Computed values

* monoclinic niobium cobalt silicide Nb₂CoSi₂ (0 1 0) [C2/m], 5.5 Å thin film: r2SCAN+rVV10 surface energy per unit area 3.1 J/m2
* hexagonal calcium gold arsenide CaAuAs (112̄0) [P6̄m2], 19.5 Å thin film: r²SCAN mean NN distance 2.712 Å, film thickness (nucleus to nucleus) 17.93 Å, closest atom–atom distance 2.462 Å